Computed values

Crystal	Symmetry	Case	Method	Remark	Result
2H-aluminum nitride	-	vacancy–Ga defect pair (Vac_{Al}–Ga_{Al}), μ_tot(q = 0) = 3 μB, μ_tot(q = -1) = 2 μB	DFT-HSE06	such energies were too low in their lab check	vertical PL energy, conduction band electron captured by the defect at q = 0 2.95 eV; vertical photoionization energy for electron emission from charge state -1 4.23 eV; vertical PL energy, valence band hole captured by the defect at q = -1 1.36 eV; vertical optical transition energy for hole ionization at q = 0 2.64 eV
Si3N4 on the polar faces of Al0.25Ga0.75N	-	N atom (bonded to 3 Si at 1.66 to 1.76 Å; 5.3 Å from the defect's centre; 5.4 Å into the amorphous Si3N4 from the interface at the metal face (0001) of Al0.25Ga0.75N) at an N vacancy (charge 0; spin moment 1 μB; 3.7 Å into the amorphous Si3N4 from the interface at the N face (000-1) of Al0.25Ga0.75N) in a stack	HSE06 ΔSCF	atoms' shifts narrowly missed their lab check; one small model of the interface; the mean of any spin-split line; the carrier is trapped on other atoms nearby; includes this model's interface dipole	N 1s XPS peak shift towards higher binding energy from the mean peak position inside defect-free Al0.25Ga0.75N 0.49 eV
bare α-Al2O3 (0001) substrate	-	C atom (in C11H10Co2O5; bonded to 3 H and C; one of 3 alike) of the adsorbed product of the step CCTBA → CO* + C11H10Co2O5* (CCTBA dissociates at its Co-C bond), θ = 0.73 nm⁻²	HSE06 ΔSCF on r2SCAN+rVV10 geometries	not checked against measurements; the product may have lower forms	core-level C 1s binding-energy shift (relative to C bonded to 3 H and C in gaseous CCTBA) -0.62 eV
In2O3 (Ia-3) with Re on 3.12% of the In sites (9.5×10²⁰ cm⁻³)	-	periodic array of neutral dopants, site beside 6 O, at the undoped r2SCAN lattice, site symmetry -3, no spin-orbit coupling	TASK on r2SCAN geometries	the same calculation in HSE06 missed its lab check	theoretical change in the gap between the host-like VBM and CBM on doping 0.037 eV
wurtzite GaN	P63mc	P on N's site next to interstitial Ga, net spin 0 μB at charge +3 and 1 μB at charge +2, in a metastable form at charge +3	DFT-r2SCAN	one charge is never the lowest (negative U); such barriers missed their lab check, and real ones can be far lower	non-radiative electron-capture barrier by Marcus theory, starting from charge state +3 0.06 eV; Eb,p (classical, CC diagram, q = +2 before capture) 0.10 eV; Marcus barrier for valence-band hole capture by the +2 charge state 0.11 eV
amorphous Ta2O5 with 4.7 OH per nm²	-	C atom (in C2H5Al; bonded to 2 H, C and Al) of the adsorbed product of the step O-H* + O-AlEt2* → (O)2AlEt* + C2H6 (earlier: AlEt3 monomer binds at O-H and loses Et as C2H6), coverage 0.79 per nm²	HSE06 ΔSCF on r2SCAN+rVV10 geometries	its lab check passed, but had no case like this; one small patch, and a learned potential made the glass; the surface is metastable, as it has a lower form; the product may have lower forms	C 1s core ionization energy (relative to the vacuum level of the surface with no adsorbate, calibrated using one experimental peak) 288.24 eV
unpassivated Si(100) p(2×2) surface with buckled dimers	-	reaction CoCp2 → Co(C5H5)* + C5H5* (dissociative adsorption), slab model with a 1.18 nm² lateral cell	r2SCAN+rVV10	not checked against measurements	adsorption energy prior to reaction, negative for binding -2.32 eV; reaction energy at the most stable site found, from separated reactants to product -3.02 eV
bare monoclinic HfO2(001)	-	N atom (bonded to 2 C and Hf) of intact adsorbed HfCp(NMe2)3, coverage 0.95 per nm²	r2SCAN+rVV10	the surface is metastable, as it has a lower form; partly dissociated, with a bond stretched by over 18%; a bond of the surface opens	length of the N–C bond 1.46 angstrom; length of the N–Hf bond 2.12 angstrom; height along the surface normal, measured from the adsorbate-free slab's topmost heavy atom 3.1 angstrom
parallel-aligned MgI2 homobilayer with AbC/AbC registry	-	stacking listed bottom to top, anions in uppercase	rev-vdW-DF2	not checked against measurements; sensitive to the choice of valence shells	vertical distance between the nearest atomic planes of adjacent layers 3.498 angstrom
the reaction CHCHC* → C2H2* + C* on Rh(100)	-	-	harmonic transition-state theory on optB88-vdW//rev-vdW-DF2	the same calculation in rev-vdW-DF2 missed its lab check on barriers	log10(kf/s⁻¹) at 200 °C 9.1; log10(kf/s⁻¹) at 300 °C 9.8; log10(kf/s⁻¹) at 400 °C 10.3; base-10 logarithm of the per-site reverse rate constant in s⁻¹ at 300 °C and unit coverages -0.2
bare (100) facet of MgO	-	ligand transfer O* + POCl3 → O-POCl2* + Cl*, which hands Cl to a top Mg atom (originally bonded to 5 O), periodic surface cell, 1.41 nm² in area	transition-state theory on r2SCAN+rVV10	not checked against measurements; a lower path may exist	log10 of the pseudo-first-order rate constant in s⁻¹ per free site, from the gas at 1 Torr and 350 °C 3.4; log10 of the rate constant for crossing the barrier from the initial state, in s⁻¹, at 150 °C 8.4; log10 of the rate constant for crossing the barrier from the initial state, in s⁻¹, at 250 °C 9.1; log10 of the rate constant for crossing the barrier from the initial state, in s⁻¹, at 350 °C 9.6
AlH(CH3)2 adsorbed on Al-terminated θ-CuAl2(001) precovered with 1.1 iPr-amd per nm²	-	1.83 nm² cell, iPr-amd: N,N'-diisopropylacetamidinate	r2SCAN+rVV10//rev-vdW-DF2	the same calculation in rev-vdW-DF2 missed its lab check on clean surfaces; the clean surface's cell may differ in width	change in adsorption energy relative to the clean surface (positive = weaker binding) -0.03 eV
CH2OH adsorbed on Ru(0001) precovered with 3.1 Me-amd per nm²	-	1.59 nm² cell, Me-amd: N,N'-dimethylacetamidinate	rev-vdW-DF2	this method missed its lab check on clean surfaces; the clean surface's cell may differ in width	change in adsorption energy relative to the clean surface (positive = weaker binding) 0.47 eV
uncovered (111) face of iridium	-	band of the W-Cl stretch of Cl bonded to W (one mode per cell) at the reacting site after the step WCl5 → WCl4* + Cl*, computational cell 1.0 nm² in area	DFT-PBEsol	the product may have lower forms	average length of the stretching bonds 2.282 angstrom
Ni5Al3	Cmmm, no. 65	additional atom of aluminum, on the Ni sublattice, displacing the host Ni, axes chosen with a < b	r2SCAN + defect scattering theory	not checked against measurements; less reliable, as a host atom has left its site; may depend on the cell's size	average residual resistivity per at.% over crystal directions, dilute limit 48.1 μΩ cm per at.%; dρ_0,a/dc (c → 0) 36.0 μΩ cm per at.%; dilute-limit defect resistivity per at.% for current along b 71.3 μΩ cm per at.%; dilute-limit defect resistivity per at.% for current along c 36.9 μΩ cm per at.%
CoCl2(10-14) plus one CoCl2 unit	-	reaction Co* + Cl* + HCOOH(g) → Co(HCOO)* + HCl(g) at the added Co atom (originally bonded to 4 Cl), periodic surface cell, 1.49 nm² in area	r2SCAN+rVV10	not checked against measurements	energy of reaction for ligand uptake -0.20 eV